Computed values

| Formula | System | Functional | Quadrupole coupling eQVzz/h of ⁴³Ca [MHz] | Net spin on the atom (in its Voronoi cell) [electrons] |
|---|---|---|---|---|
| wurtzite gallium nitride | arsenic–calcium complex (As_N–Ca_Ga), charge 0, spin 1/2, about C3v symmetry, nucleus: Ca with 4 N at 2.19 to 2.50 Å and 1 As at 2.63 Å, part of the defect, 2.63 Å from the atom with the most spin | PBEsol on HSE06 geometries | -6.26 | 0.082 |